lithium magnesium bismuth arsenide Li2Mg2BiAs (P21/m, No. 11), 4/4 superlattice / PBEsol / density of states within about 0.4 eV of the Fermi level: 0.132 states/eV per atom
ZnMgSi2S6 (P1, No. 1), 1/1 superlattice / PBEsol / mean distance from Mg to its 4 nearest neighbours: 2.464 Å